Calculated properties

Task: estimate the r2SCAN result for TiRh₄Zn₂Al (P4/mmm).
Answer: average DOS within approximately ±0.4 eV of the Fermi level 0.240 states/eV per atom